Within LDA (VWN), barium triselenide in Cmcm, no. 63 (remark: doubtful: it includes the strain energy of another functional's geometry) is found to have an energy per atom referenced to the P-421m structure of 104.9 meV/atom.